Calculated properties

Crystal	Space group	System	Method	Result
Li2UN2	P-3m1	(11-20) surface, 6.9 Å film	PBEsol+SOC	work function 2.5 eV
ScAu4Zn3	P4/mmm, tetragonal	neutral antisite scandium on the zinc sublattice (site 1 of 3), 32-atom cell, chemical potentials of the pure elements	PET-OMAD-S (machine-learned potential)	formation enthalpy -0.4 eV